Computed values

Calculations on Al4CoRu3 in No. 69 with BEEF-vdW yield a density of states within about 0.4 eV of the Fermi energy of 0.733 states/eV per atom.

Calculations on a neutral Sn monovacancy (VSn) (8-fold site) in Sn5Nb in No. 51 (24-atom host supercell) with r2SCAN yield a density of states within about 0.4 eV of the Fermi energy of 0.477 states/eV per atom.

Calculations on AlB2-type TiB2 in No. 191 with OFR2 yield a density of states within about 0.4 eV of the Fermi energy of 0.143 states/eV per atom.

With r2SCAN, we obtain for V3Cr2 in I4/mmm a density of states within about 0.4 eV of the Fermi energy of 1.177 states/eV per atom.

With GAM, we obtain for In replacing Nb (InNb) in C15 Cr2Nb (1 of 8 replaced) a density of states within about 0.4 eV of the Fermi energy of 0.965 states/eV per atom.

With r2SCAN+rVV10, we obtain for Mg replacing Ti (MgTi) in ordered Zr0.5Ti0.5Se2 in No. 10 (1 of 4 replaced) a density of states within about 0.4 eV of the Fermi energy of 0.312 states/eV per atom.

Calculations on PuRh3 in Pm-3m with r2SCAN yield a density of states within about 0.4 eV of the Fermi energy of 2.347 states/eV per atom.

Calculations on a neutral P interstitial (P_i) in CuNiSr2P2 in No. 187 (24-atom host supercell) with r2SCAN+SOC yield a density of states within about 0.4 eV of the Fermi energy of 0.281 states/eV per atom.

With OFR2, we obtain for Hf2SnSb3 in P-4m2 a density of states within about 0.4 eV of the Fermi energy of 0.353 states/eV per atom.

With BEEF-vdW, we obtain for Fe replacing Mo (FeMo) (next to 6 Mo, 4 Nb and 4 Ti) in Mo3NbTi2 in No. 5 (1 of 12 replaced) a density of states within about 0.4 eV of the Fermi energy of 0.956 states/eV per atom.

Calculations on Al replacing Ti (AlTi) in δ′-Ti2N in No. 141 (5% Al substitution) with MS1 yield a density of states within about 0.4 eV of the Fermi energy of 0.451 states/eV per atom.

With r2SCAN, we obtain for Al replacing Sn (AlSn) in Sn2CuPd9 in No. 123 (1 of 4 replaced) a density of states within about 0.4 eV of the Fermi energy of 0.751 states/eV per atom.